Computed values

| formula | system | method | remark | bonded C–H distance [angstrom] | bonded C–C distance [angstrom] | vertical offset Δz from the highest non-H atom of the pre-adsorption surface [angstrom] |
|---|---|---|---|---|---|---|
| amorphous SiO2 with 4.1 OH per nm² | C atom (in C3H9HfNO; bonded to 3 H and C) of the adsorbed product of the step (O)2Hf(NEtMe)2* + H2O → (O)2Hf(NEtMe)(OH)* + HNEtMe (earlier: Hf(NEtMe)4 binds at O-H and loses NEtMe as HNEtMe, then the grafted group loses NEtMe as HNEtMe to another O-H), coverage 0.69 per nm² | r2SCAN+rVV10 | one small patch, and a learned potential made the glass; the surface is metastable, as it has a lower form; the product may have lower forms | 1.09 | 1.52 | 0.9 |